Relaxed structures from a DFT study of C on P's site at the In core of the 30° Shockley partial in InP (F-43m)

They can include metastable forms and reference structures, such as a clean host or a free molecule. Learned potentials proposed many of the starting structures, and made any amorphous part.

The defect in the perfect supercell (CIn288P287), relaxed in r2SCAN:
576
Lattice="21.7031 -20.4618 0 21.7031 20.4618 0 0 0 16.707" pbc="T T T"
P 16.88 -14.502 -0.002
P 24.114 -14.495 -0.002
In 19.29 -13.647 -0.002
P 12.058 -11.088 0
P 19.293 -11.087 -0.001
P 26.53 -11.082 -0.002
In 14.469 -10.235 0
In 21.704 -10.232 -0.001
P 14.469 -7.675 -0.001
P 21.706 -7.673 0
P 28.946 -7.669 -0.001
In 9.644 -6.823 0
In 16.881 -6.822 0
In 24.119 -6.821 0
P 9.643 -4.263 -0.001
P 16.882 -4.262 -0.001
P 24.123 -4.262 0.001
In 4.813 -3.412 -0.001
In 12.055 -3.41 -0.001
In 19.296 -3.409 0
In 26.54 -3.414 0.001
P 4.819 -0.853 -0.001
P 12.056 -0.851 -0.001
P 19.293 -0.85 0
P 26.533 -0.855 0
In 7.229 0.002 -0.001
In 14.468 0.003 0
In 21.707 0 0.001
P 7.233 2.561 -0.001
P 14.467 2.562 -0.001
P 21.704 2.559 0
P 28.942 2.551 0
In 9.644 3.417 -0.002
In 16.878 3.419 0
In 24.117 3.409 0.001
In 31.357 3.395 0.001
P 24.114 5.968 0
P 31.351 5.958 0.001
In 19.288 6.827 -0.001
In 26.527 6.818 0.001
In 33.761 6.813 0
P 19.286 9.384 -0.001
P 26.525 9.377 0
In 21.697 10.234 0.001
In 28.937 10.227 0
P 21.696 12.791 -0.001
P 28.936 12.786 0
In 24.106 13.641 -0.001
In 16.853 13.659 0.006
P 34.95 -4.251 2.018
In 20.493 -17.056 2.087
P 20.498 -14.496 2.087
P 27.731 -14.492 2.087
In 15.674 -13.649 2.087
In 22.908 -13.642 2.087
P 15.675 -11.088 2.087
P 22.912 -11.083 2.087
P 30.145 -11.079 2.087
In 10.852 -10.235 2.089
In 18.087 -10.234 2.087
In 25.325 -10.228 2.087
In 32.555 -10.215 2.086
P 10.851 -7.675 2.088
P 18.088 -7.674 2.088
P 25.327 -7.67 2.087
P 32.561 -7.662 2.08
In 13.263 -6.822 2.088
In 20.5 -6.821 2.088
In 27.742 -6.817 2.085
In 34.979 -6.803 2.074
P 6.023 -4.264 2.087
P 13.263 -4.262 2.088
P 20.502 -4.261 2.089
P 27.767 -4.26 2.079
In 8.435 -3.41 2.088
In 15.676 -3.409 2.088
In 22.917 -3.411 2.089
In 30.197 -3.421 2.055
In 37.364 -3.432 2.073
P 1.197 -0.854 2.085
P 8.438 -0.851 2.087
P 15.675 -0.85 2.088
P 22.913 -0.852 2.089
P 30.155 -0.861 2.082
P 37.371 -0.863 2.08
In 3.608 -0.002 2.087
In 10.849 0.003 2.087
In 18.087 0.004 2.089
In 25.328 -0.003 2.089
In 32.581 -0.049 2.055
In 39.775 -0.009 2.086
P 32.563 2.524 2.08
P 3.613 2.557 2.086
P 10.85 2.562 2.087
P 18.085 2.563 2.088
P 25.323 2.556 2.089
P 39.787 2.553 2.087
In 6.024 3.412 2.087
In 13.261 3.419 2.087
In 20.498 3.413 2.089
In 27.737 3.403 2.089
In 34.967 3.396 2.085
P 13.26 5.978 2.085
P 20.495 5.971 2.088
P 27.733 5.964 2.089
P 34.967 5.959 2.087
In 8.439 6.826 2.087
In 15.667 6.844 2.081
In 22.908 6.822 2.089
In 30.146 6.812 2.09
P 15.66 9.404 2.071
P 22.906 9.38 2.089
P 30.144 9.373 2.089
In 18.076 10.24 2.086
In 25.318 10.23 2.089
P 18.077 12.795 2.085
P 25.316 12.789 2.087
In 20.485 13.646 2.086
In 27.728 13.639 2.088
P 20.468 16.203 2.071
In 22.883 17.049 2.081
In 33.776 -3.423 4.138
P 21.701 -17.905 4.176
In 24.111 -17.052 4.176
P 16.881 -14.497 4.176
P 24.114 -14.494 4.176
In 19.292 -13.644 4.176
In 26.525 -13.639 4.176
P 12.058 -11.089 4.176
P 19.294 -11.084 4.176
P 26.528 -11.082 4.176
In 14.47 -10.235 4.176
In 21.706 -10.23 4.176
In 28.94 -10.227 4.176
P 14.47 -7.675 4.176
P 21.708 -7.671 4.176
P 28.942 -7.671 4.176
In 9.644 -6.822 4.177
In 16.882 -6.821 4.176
In 24.122 -6.819 4.176
In 31.358 -6.822 4.17
P 9.642 -4.263 4.176
P 16.884 -4.262 4.177
P 24.131 -4.261 4.174
P 31.359 -4.264 4.172
P 38.573 -4.261 4.174
In 4.811 -3.411 4.174
In 12.055 -3.41 4.176
In 19.297 -3.408 4.178
In 26.551 -3.415 4.168
P 4.818 -0.853 4.175
P 12.056 -0.85 4.176
P 26.536 -0.855 4.176
P 33.766 -0.862 4.172
P 40.989 -0.854 4.175
P 19.294 -0.849 4.177
In 7.229 0.001 4.175
In 14.467 0.004 4.176
In 21.708 0.001 4.178
In 28.952 -0.012 4.172
In 36.176 -0.012 4.17
In 43.398 -0.003 4.175
P 28.944 2.549 4.176
P 7.232 2.559 4.175
P 14.466 2.563 4.175
P 21.704 2.559 4.177
P 36.173 2.551 4.176
In 9.643 3.414 4.176
In 16.877 3.421 4.174
In 24.118 3.409 4.179
In 31.361 3.387 4.169
In 38.582 3.404 4.175
P 9.644 5.971 4.176
P 16.873 5.981 4.171
P 24.114 5.968 4.178
P 31.354 5.951 4.174
In 12.055 6.829 4.175
In 19.288 6.826 4.176
In 26.528 6.817 4.178
In 33.762 6.812 4.176
P 12.055 9.385 4.175
P 19.285 9.383 4.174
P 26.525 9.377 4.178
In 14.466 10.242 4.174
In 21.697 10.235 4.176
In 28.938 10.226 4.178
P 14.463 12.797 4.175
P 21.696 12.793 4.174
P 28.936 12.786 4.177
In 16.874 13.644 4.177
In 24.107 13.643 4.176
P 24.1 16.201 4.17
In 19.28 17.048 4.173
In 20.495 -17.054 6.265
P 20.498 -14.495 6.264
P 27.731 -14.492 6.264
In 15.676 -13.646 6.265
In 22.909 -13.641 6.264
P 15.677 -11.086 6.264
P 22.911 -11.082 6.264
P 30.144 -11.08 6.265
In 18.088 -10.232 6.264
In 25.323 -10.229 6.265
In 32.556 -10.225 6.266
P 10.851 -7.676 6.264
P 18.089 -7.672 6.264
P 25.326 -7.671 6.265
P 32.555 -7.669 6.266
In 13.263 -6.822 6.264
In 20.502 -6.819 6.265
In 27.74 -6.82 6.266
In 34.966 -6.812 6.267
P 6.019 -4.262 6.264
P 13.263 -4.262 6.264
P 20.508 -4.26 6.265
P 27.745 -4.263 6.266
P 34.956 -4.255 6.266
In 8.432 -3.41 6.264
In 15.675 -3.409 6.264
In 22.926 -3.411 6.266
In 30.162 -3.417 6.267
In 37.369 -3.415 6.266
P 1.201 -0.852 6.264
P 8.436 -0.852 6.264
P 22.916 -0.852 6.265
P 30.151 -0.858 6.266
P 37.375 -0.855 6.266
P 15.674 -0.849 6.264
In 3.611 0 6.265
In 10.848 0.002 6.264
In 18.086 0.007 6.265
In 25.332 -0.005 6.266
In 32.567 -0.017 6.267
In 39.785 -0.006 6.265
P 32.56 2.545 6.266
P 3.615 2.558 6.264
P 10.849 2.56 6.264
P 18.082 2.567 6.265
P 25.326 2.555 6.266
P 39.788 2.555 6.265
In 6.026 3.412 6.264
In 13.26 3.416 6.265
In 20.497 3.414 6.265
In 27.741 3.402 6.267
In 34.97 3.4 6.266
P 13.26 5.974 6.265
P 20.494 5.972 6.265
P 27.735 5.962 6.266
P 34.968 5.962 6.265
In 8.439 6.825 6.265
In 15.671 6.83 6.265
In 22.906 6.823 6.266
In 30.15 6.805 6.266
P 15.669 9.387 6.266
P 22.904 9.382 6.265
P 30.145 9.368 6.265
In 18.081 10.236 6.266
In 25.316 10.232 6.266
In 32.555 10.226 6.265
P 18.081 12.792 6.266
P 25.315 12.79 6.265
In 20.491 13.644 6.266
In 27.727 13.641 6.265
P 20.489 16.201 6.265
In 22.899 17.051 6.265
P 21.701 -17.905 8.353
In 24.111 -17.052 8.353
P 16.882 -14.497 8.353
P 24.114 -14.493 8.353
In 19.292 -13.643 8.354
In 26.526 -13.639 8.353
P 12.058 -11.089 8.353
P 19.294 -11.084 8.353
P 26.528 -11.082 8.353
In 14.47 -10.235 8.353
In 21.706 -10.23 8.354
In 28.94 -10.227 8.355
P 14.47 -7.675 8.353
P 21.708 -7.671 8.353
P 28.943 -7.671 8.356
In 9.644 -6.822 8.353
In 16.882 -6.821 8.353
In 24.122 -6.819 8.355
In 31.359 -6.822 8.364
P 9.642 -4.263 8.352
P 16.884 -4.262 8.352
P 24.132 -4.261 8.357
P 31.36 -4.264 8.361
P 38.574 -4.261 8.357
In 4.811 -3.411 8.355
In 12.055 -3.41 8.352
In 19.297 -3.408 8.352
In 26.552 -3.414 8.365
In 33.776 -3.423 8.396
P 4.818 -0.852 8.354
P 12.056 -0.85 8.353
P 26.536 -0.855 8.357
P 33.766 -0.862 8.361
P 40.99 -0.854 8.355
P 19.293 -0.849 8.352
In 7.229 0.001 8.353
In 14.467 0.004 8.353
In 21.708 0.001 8.353
In 28.953 -0.011 8.362
In 36.176 -0.012 8.363
In 43.398 -0.002 8.354
P 28.944 2.55 8.357
P 7.232 2.559 8.353
P 14.466 2.563 8.354
P 21.704 2.56 8.353
P 36.173 2.551 8.355
In 9.643 3.414 8.353
In 16.877 3.421 8.356
In 24.118 3.409 8.353
In 31.361 3.387 8.364
In 38.582 3.404 8.355
P 9.644 5.971 8.353
P 16.873 5.981 8.359
P 24.114 5.968 8.353
P 31.354 5.951 8.357
In 12.055 6.828 8.354
In 19.288 6.826 8.355
In 26.528 6.818 8.353
In 33.762 6.812 8.354
P 12.055 9.384 8.356
P 19.285 9.383 8.357
P 26.525 9.377 8.353
In 14.466 10.242 8.358
In 21.696 10.235 8.356
In 28.938 10.226 8.352
P 14.463 12.797 8.358
P 21.696 12.793 8.356
P 28.936 12.786 8.352
In 16.874 13.644 8.356
In 24.107 13.643 8.355
P 24.101 16.201 8.359
In 19.28 17.049 8.358
In 20.493 -17.056 10.442
P 20.498 -14.496 10.442
P 27.731 -14.492 10.442
In 15.675 -13.649 10.443
In 22.908 -13.641 10.442
P 15.676 -11.088 10.442
P 22.912 -11.082 10.442
P 30.145 -11.079 10.443
In 10.852 -10.235 10.441
In 18.087 -10.234 10.442
In 25.325 -10.228 10.443
In 32.555 -10.215 10.445
P 10.851 -7.675 10.441
P 18.088 -7.674 10.441
P 25.327 -7.67 10.443
In 13.263 -6.822 10.441
In 20.501 -6.82 10.441
In 27.742 -6.817 10.447
P 6.024 -4.263 10.441
P 13.263 -4.263 10.44
P 20.502 -4.261 10.441
In 8.435 -3.41 10.441
In 15.676 -3.41 10.441
In 22.917 -3.411 10.442
P 1.197 -0.854 10.444
P 8.438 -0.851 10.441
P 15.675 -0.85 10.441
P 22.913 -0.852 10.442
In 3.608 -0.002 10.443
In 10.849 0.003 10.442
In 18.087 0.004 10.441
In 25.328 -0.003 10.444
In 39.775 -0.009 10.445
P 3.614 2.557 10.442
P 10.85 2.562 10.442
P 18.085 2.563 10.442
P 25.323 2.556 10.442
P 39.787 2.553 10.443
In 6.024 3.412 10.442
In 13.261 3.419 10.443
In 20.498 3.413 10.442
In 27.737 3.404 10.444
In 34.967 3.396 10.447
P 13.26 5.978 10.444
P 20.495 5.971 10.442
P 27.733 5.964 10.442
P 34.967 5.959 10.442
In 8.44 6.827 10.442
In 15.667 6.845 10.449
In 22.908 6.822 10.442
In 30.146 6.812 10.442
P 22.906 9.38 10.442
P 30.144 9.373 10.441
In 18.076 10.24 10.446
In 25.318 10.231 10.442
P 18.076 12.795 10.448
P 25.317 12.789 10.442
In 20.484 13.646 10.446
In 27.728 13.639 10.442
In 22.883 17.049 10.449
P 32.561 -7.662 10.453
In 34.979 -6.803 10.459
P 27.767 -4.26 10.453
P 34.95 -4.251 10.514
In 30.197 -3.421 10.479
In 37.365 -3.432 10.458
P 30.155 -0.861 10.451
P 37.371 -0.863 10.452
In 32.581 -0.049 10.478
P 32.564 2.523 10.452
P 15.659 9.405 10.461
P 20.468 16.203 10.46
P 21.698 -17.909 12.531
In 24.108 -17.054 12.531
P 16.88 -14.502 12.531
P 24.114 -14.495 12.53
In 19.29 -13.647 12.531
In 26.525 -13.639 12.531
P 12.058 -11.088 12.53
P 19.293 -11.087 12.53
P 26.531 -11.081 12.531
In 14.469 -10.235 12.53
In 21.704 -10.232 12.53
In 28.943 -10.224 12.534
P 14.469 -7.675 12.529
P 21.706 -7.673 12.53
P 28.946 -7.669 12.533
In 9.644 -6.823 12.53
In 16.881 -6.822 12.53
In 24.119 -6.82 12.531
P 9.643 -4.263 12.529
P 16.882 -4.262 12.529
P 24.123 -4.262 12.53
In 4.813 -3.411 12.53
In 12.055 -3.41 12.529
In 19.296 -3.409 12.53
In 26.54 -3.414 12.532
P 4.819 -0.852 12.53
P 12.056 -0.851 12.529
P 19.293 -0.85 12.53
P 26.533 -0.855 12.532
P 40.981 -0.859 12.533
In 7.23 0.002 12.53
In 14.468 0.003 12.53
In 21.706 0 12.53
In 28.951 -0.011 12.54
In 43.389 -0.007 12.532
P 36.171 2.546 12.533
P 7.233 2.561 12.53
P 14.467 2.562 12.53
P 21.704 2.559 12.53
P 28.942 2.551 12.532
In 9.644 3.418 12.53
In 16.878 3.419 12.53
In 24.117 3.409 12.531
In 31.357 3.395 12.531
In 38.579 3.398 12.534
P 9.647 5.976 12.531
P 16.876 5.977 12.531
P 24.114 5.968 12.53
P 31.351 5.958 12.53
In 12.056 6.838 12.532
In 19.289 6.827 12.531
In 26.527 6.818 12.531
In 33.761 6.813 12.53
P 12.057 9.395 12.533
P 19.286 9.384 12.532
P 26.525 9.377 12.53
In 21.697 10.234 12.531
In 28.937 10.226 12.53
P 21.696 12.791 12.532
P 28.936 12.786 12.53
In 24.106 13.641 12.531
In 16.853 13.659 12.529
P 24.105 16.2 12.531
In 31.358 -6.805 12.552
P 31.427 -4.254 12.559
P 38.518 -4.252 12.581
P 33.778 -0.931 12.558
In 36.159 -0.019 12.551
In 14.453 10.291 12.552
P 14.436 12.848 12.582
In 19.23 17.044 12.551
In 33.92 -3.527 12.802
In 20.479 -17.07 14.618
P 20.492 -14.506 14.618
P 27.739 -14.485 14.618
In 15.675 -13.648 14.618
In 22.903 -13.648 14.618
P 15.676 -11.087 14.618
P 22.908 -11.088 14.618
P 30.166 -11.059 14.619
In 18.087 -10.233 14.618
In 25.321 -10.232 14.618
In 32.578 -10.172 14.619
P 10.851 -7.676 14.618
P 18.088 -7.674 14.618
P 25.323 -7.674 14.619
P 32.613 -7.615 14.62
In 13.263 -6.823 14.618
In 20.5 -6.821 14.618
In 27.737 -6.82 14.62
In 34.962 -6.486 14.619
P 6.023 -4.263 14.618
P 13.263 -4.263 14.618
P 20.502 -4.262 14.618
P 27.744 -4.263 14.62
C 34.967 -4.262 14.62
In 37.06 -3.523 14.619
In 8.435 -3.411 14.618
In 15.675 -3.41 14.618
In 22.917 -3.411 14.619
In 30.169 -3.433 14.62
P 1.199 -0.853 14.618
P 8.437 -0.852 14.618
P 15.674 -0.851 14.618
P 22.912 -0.852 14.619
P 30.159 -0.865 14.62
P 37.344 -0.929 14.619
In 3.61 0 14.618
In 10.849 0.002 14.618
In 18.086 0.004 14.618
In 25.327 -0.004 14.62
In 32.583 -0.02 14.62
In 39.741 -0.046 14.619
P 32.558 2.545 14.619
P 39.775 2.526 14.618
P 3.617 2.559 14.618
P 10.85 2.561 14.618
P 18.084 2.563 14.618
P 25.323 2.556 14.619
In 6.028 3.417 14.618
In 13.261 3.418 14.618
In 20.497 3.413 14.619
In 27.737 3.404 14.62
In 34.967 3.401 14.619
P 13.261 5.976 14.618
P 20.496 5.971 14.619
P 27.733 5.964 14.619
P 34.967 5.963 14.618
In 8.447 6.843 14.618
In 15.669 6.839 14.618
In 22.908 6.822 14.619
In 30.146 6.811 14.619
P 15.667 9.396 14.619
P 22.906 9.38 14.619
P 30.144 9.372 14.618
In 18.078 10.247 14.619
In 25.317 10.23 14.619
In 32.555 10.226 14.618
P 18.07 12.8 14.62
P 25.317 12.788 14.618
In 20.479 13.642 14.619
In 27.728 13.639 14.618
P 20.48 16.199 14.619
In 22.889 17.05 14.618
In 33.919 -3.527 16.438
P 21.697 -17.909 16.705
In 24.108 -17.054 16.705
In 26.525 -13.639 16.705
In 28.943 -10.224 16.704
In 31.358 -6.805 16.688
P 31.427 -4.254 16.681
P 38.517 -4.252 16.656
P 33.777 -0.93 16.681
P 40.98 -0.86 16.704
In 28.951 -0.011 16.701
In 36.159 -0.019 16.688
In 43.389 -0.007 16.704
P 36.171 2.546 16.705
In 38.579 3.398 16.704
P 9.646 5.976 16.705
P 16.876 5.978 16.705
In 12.056 6.838 16.704
P 12.057 9.395 16.704
In 14.453 10.291 16.688
P 14.435 12.848 16.657
P 24.104 16.2 16.705
In 19.229 17.043 16.687
